{"formula": "Mg3IrAg2", "sg": "#65", "xc": "r2SCAN", "Ir 5d contribution to N(EF) in states per eV per Ir atom": 0.51, "Ag 4d contribution to N(EF) in states per eV per Ag atom": 0.036}
{"formula": "YNi3Al2", "sg": "P6/mmm", "xc": "r2SCAN", "Y 4d contribution to N(EF) in states per eV per Y atom": 0.57, "Ni 3d contribution to N(EF) in states per eV per Ni atom": 0.40, "Al 3p contribution to N(EF) in states per eV per Al atom": 0.36}
{"formula": "Na3(CO3)2", "sg": "#58", "xc": "r2SCAN", "C 2p contribution to N(EF) in states per eV per C atom": 0.00, "O 2p contribution to N(EF) in states per eV per O atom": 0.84}
{"formula": "Ba2Zn3Ga2", "sg": "C2/m", "xc": "r2SCAN", "Ba 5d contribution to N(EF) in states per eV per Ba atom": 0.90, "Zn 3d contribution to N(EF) in states per eV per Zn atom": 0.010, "Ga 4s contribution to N(EF) in states per eV per Ga atom": 0.038, "Ga 4p contribution to N(EF) in states per eV per Ga atom": 0.76}